Task: estimate the r²SCAN+rVV10 result for SiN2O7 [Pc, monoclinic].
Answer: volume 13.0 Å³ per atom